We ran r2SCAN ΔSCF on r2SCAN+rVV10 geometries on a surface Ta atom (bonded to 10 Ta, and to F of the adsorbate; 0.1 Å above the adsorbate-free surface's top heavy atom; one of 5 alike) beside reacted SF6 (split into FS (on Ta) and 5 × F (on Ta)) on bare Ta(110) (coverage 0.81 per nm²) (remark: its lab check passed, but had no case like this; other products may be lower) and found that its E$_{B}$(Ta 4f7/2) (E$_{F}$ = 0, calibrated to one experimental line) is 22.25 eV, its tantalum 4f7/2 core-electron binding energy shift (ΔCEBE) from the same level in the substrate is 0.69 eV, its Ta 4f7/2 CLS in the initial-state approximation, relative to the substrate peak is 0.79 eV and its Ta 4f7/2 final-state shift vs. the substrate line is -0.10 eV.
We ran PBEsol ΔSCF on r2SCAN+rVV10 geometries on a surface Ta atom (bonded to 5 N, and to 2 C of the adsorbate; 0.1 Å below the adsorbate-free surface's top heavy atom; one of 2 alike) beside intact adsorbed dicobalt hexacarbonyl tert-butylacetylene on uncovered, distorted (100) face of TaN in its cubic phase (adsorbed at a surface density of 0.65 × 10¹⁴ per cm²) (remark: its lab check passed, but had no case like this; the thin slab distorts; the surface is metastable, as it has a lower form; a lower magnetic state wasn't used; partly dissociated, with a bond stretched by over 18%; the slab is probably too thin, so it may be 0.4 eV off; its calibration, in a metal, may not carry over) and found that its E$_{B}$(Ta 4f7/2) (E$_{F}$ = 0, calibrated to one experimental line) is 23.74 eV.